Calculated properties

| crystal | system | functional | remark | E<sub>ads</sub> of the molecule (negative = bound) [eV] |
|---|---|---|---|---|
| NH<sub>2</sub>-terminated α-cristobalite SiO<sub>2</sub>(101) (4.9 NH<sub>2</sub>/nm²) | HfCl4 adsorbed, 1.63 nm² cell | HSE06-D3(BJ)//r²SCAN+rVV10 | not checked against measurements; the slab has a lower form; the surface is metastable, as it has a lower form | -1.81 |